Calculated properties

aqueous oxidation of the Si-Si bond of SiH2-SiH2 in the ring SiH2(SiH2)5 (a cluster model of amorphous silicon) by HO2⁻, reactants plus 3 explicit H2O, etchant conc. 1 M, multistep oxidative route by ωB97M-V/SMD//B3LYP-D4 (remark: this method missed its lab check; the change with temperature is unreliable) -> Gibbs energy barrier at 80 °C (largest rise from the reactants or any minimum reached first) 58.1 kJ/mol, log10 of the Eyring rate per bond in s⁻¹ (80 °C, 1 mol/L of etchant) 4.3
Ta_2 cluster on the clean α-Al2O3(0001) surface, without surface reaction by r²SCAN+rVV10 (remark: this method missed its lab check) -> energy of the heaped or upright form less the flat-lying form 0.82 eV